Computed values

Compound; Symmetry; Case; Functional; Remark; Result
pristine (0001) facet of Co; -; ordered monolayer of the amine C8H19N (R-NH2 → RNH2*, R = octyl), 4.76 molecules per nm², 1 per cell; optB88-vdW on rev-vdW-DF2 geometries; "not checked against measurements; noisy by about 0.05 eV"; work function of the bare surface 5.23 eV
amorphous In-Ga-Zn oxide (In:Ga:Zn = 1:1:2); -; "In atom (bonded to 6 O; 2.61 Å from the defect) at interstitial H (charge +1; as a hydroxyl; nearest metals Zn at 2.6 Å, In at 2.6 Å, In at 2.8 Å, Zn at 2.8 Å and Ga at 3.0 Å)"; DFT (r2SCAN); "not checked against measurements; a learned potential made the glass; without the cell's charged background, about 0.2 eV higher per unit of positive charge; with the core hole its sign may differ"; "initial-state In 1s core-level binding energy shift relative to the In average in the defect-free film 0.29 eV; initial-state ΔBE(In 1s) vs. the same atom without the defect -0.03 eV"
pristine copper (111) substrate; -; "Cl atom (bonded to P; one of 3 alike) of intact adsorbed PCl3, coverage 1.14 per nm²"; r2SCAN ΔSCF on r2SCAN+rVV10 geometries; "not checked against measurements; at best metastable, as a reacted form is lower"; "ΔE_B(Cl 2p3/2) relative to P-bonded Cl in PCl3 gas with the surface's pre-adsorption work function added -2.23 eV; initial-state component of the Cl 2p3/2 binding energy shift with respect to Cl bound to P in gaseous PCl3, vacuum-referenced by adding the adsorbate-free surface's work function 0.49 eV; final-state relaxation contribution to the Cl 2p3/2 chemical shift from chlorine bonded to phosphorus in the free PCl3 molecule, vacuum-referenced by adding the adsorbate-free surface's work function -2.72 eV"
pristine tungsten (100) surface; -; one impact of a neutral 25 eV He atom, incident along the normal, on a line that passes 1.19 Å from W at the top and 1.11 Å from W 1.5 Å below the top, slab at 0 K; r2SCAN molecular dynamics; "not checked against measurements; one trajectory, not a mean"; "kinetic energy retained by the reflected helium 23.21 eV; scattered He energy normalized to its incident energy 92.8 %; θ_f (scattered He, from normal) 47 °; scattering angle of reflected He relative to the incident direction 133 °"
clean Si(001)-2×1, strained by +1.5% in its plane; -; reaction Al (adatom) + Si (top layer) → Al (top layer) + Si (adatom) (incorporation of an adatom), 2.44 nm² cell; RPBE//r2SCAN+rVV10; "not checked against measurements; includes a change in the dimers' buckling and spins"; ΔE of incorporation (negative = energetically favorable) 0.14 eV
Si2N2O; Cmc21; Fe on Si's site, charge +1, spin 3/2, about C1 symmetry, nucleus: Si with 1 O at 1.61 Å and 3 N at 1.71 to 1.76 Å, 2.99 Å from the atom with the most spin; r2SCAN on HSE06 geometries; "the ground state is unsure; the isotropic part lacks core polarization"; "²⁹Si Fermi contact term -4.23 MHz; silicon-29 dipolar hyperfine coupling constant (A∥ − A_iso)/2 -0.83 MHz"
c-elemental silicon; -; Si interstitial complexed with a substitutional Ge impurity, charge +1, spin 1/2, about Cs symmetry, nucleus: Si with 4 Si at 2.35 to 2.37 Å, 4.48 Å from the atom with the most spin, mean of 2 alike; hybrid DFT (HSE06); "this charge is never the stable one; the isotropic part lacks core polarization"; "smallest-magnitude principal value of the ²⁹Si hyperfine tensor -58.9 MHz; ²⁹Si principal hyperfine coupling constant (intermediate in magnitude) -59.1 MHz; largest-magnitude principal value of the ²⁹Si hyperfine tensor -66.3 MHz"
Ag1 Al1 Li2; #216; r2SCAN structure; LAK + Boltzmann transport with a constant mean free path; the same calculation in r2SCAN missed its lab check; ordinary Hall coefficient for ω_cτ ≪ 1 at 295 K (R_H < 0 for electrons) 0.624 ×10⁻¹⁰ m³/C